{"compound": "amorphous InGaZnO4 of low density (4.75 g/cm³)", "system": "Zn atom (neighbours O at 1.89, 1.91 and 1.93 Å; nearest metal In at 3.22 Å; 3.29 Å from the defect) at interstitial H (charge +1; as a hydroxyl; nearest metals Zn at 2.4 Å, Ga at 2.5 Å, Zn at 2.7 Å, Zn at 3.3 Å and Zn at 3.3 Å)", "method": "r²SCAN", "remark": "such values missed their lab check; a learned potential made the glass; includes a lasting rearrangement of the glass", "QCC C_Q for Zn-67 [MHz]": 49.8, "quadrupolar asymmetry": 0.18}